formula	system	functional	remark	quadrupole coupling C_Q of ⁷¹Ga [MHz]
amorphous InGaZnO₄ generated with a cooling rate of 3 K/ps	Ga atom (bonded to 4 O; 3.33 Å from the defect) at interstitial H (charge -1; as H on metal; nearest metals Zn at 1.7 Å, In at 1.8 Å, In at 2.8 Å, Ga at 3.3 Å and Zn at 3.5 Å)	HSE06 on r2SCAN geometries	such values missed their lab check; a learned potential made the glass; usually not the lowest form at this charge	17.6